Task: estimate the transition-state theory on HSE06-D3(BJ)//r²SCAN+rVV10 result for the etch step (*O)3SiF + HF(g) + iPrOH(g) → (*O)2SiF2 + *OH + CH3(CH(CH3)(OH))(g) (HF breaking the Si-O back bond, with iPrOH as the proton's relay) on amorphous SiO2 with 4.1 OH per nm² (at the Si that starts bonded to F at 1.58, O at 1.60, O at 1.61 and O at 1.63 Å, whose 1.61 Å bond breaks, 1.45 nm² cell) (remark: r2SCAN+rVV10 missed its lab check on barriers; a higher saddle may lie on the way; one patch of a glass that a learned potential made; one site of one small amorphous model; the reference surface relaxed to a lower form; the surface is metastable, as it has a lower form).
Answer: log10 of the rate constant of crossing the barrier in s⁻¹ (from the adsorbed state, 25 °C) -8.4, log10 of the rate constant of crossing the barrier in s⁻¹ (from the adsorbed state, 250 °C) 0.4 and log10 of the rate constant of crossing the barrier in s⁻¹ (from the adsorbed state, 600 °C) 5.1